bulk Janus 3R-MoSSe, [11-20] axis strained uniaxially by +1% by vdW-DF2 => volume 22.0 Å³ per atom
ZnBi2O6 (P42/mnm) by PET-OMat-S (machine-learned potential) => volume 13.6 Å³ per atom
rhombohedral Cu2Co3MoO8 (copper cobalt molybdenum oxide) (No. 166) by PBE+U => volume 11.1 Å³ per atom
orthorhombic TiSiO4 (titanium orthosilicate) (No. 65) by rigid-ion Morse (force field) => volume 9.4 Å³ per atom